Calculated properties

| crystal | symmetry | theory | B0 [GPa] |
|---|---|---|---|
| trigonal ReCr2O6 | P-31m | r²SCAN | 260 |
| hexagonal SnGaSr | P63/mmc | r2SCAN+rVV10 | 45 |